Calculated properties

clean (001)-oriented C54 TiSi2 surface, surface Ti atom (bonded to H and 7 Si, and to N and Si of the adsorbate; 0.1 Å above the adsorbate-free surface's top heavy atom) beside reacted trisilylamine (split into H8NSi3 (on Si and Ti) and H (on Si and Ti)), coverage 0.64 per nm² by r2SCAN ΔSCF on r2SCAN+rVV10 geometries (remark: its lab check passed, but had no case like this; the thin slab distorts; the surface is metastable, as it has a lower form; its calibration, in a metal, may not carry over; other products may be lower) => binding energy Eb of the titanium 2p3/2 level with respect to the Fermi energy after calibration to one experimental line 453.98 eV
bare (100) face of TiN, surface Ti atom (bonded to 5 N, and to N of the adsorbate; 0.1 Å below the adsorbate-free surface's top heavy atom) beside intact adsorbed imidazole, coverage 0.86 per nm² by PBEsol ΔSCF on r2SCAN+rVV10 geometries (remark: its lab check passed, but had no case like this; its calibration, in a metal, may not carry over; the hole is probably overscreened in this small cell) => binding energy Eb of the titanium 2p3/2 level with respect to the Fermi energy after calibration to one experimental line 454.88 eV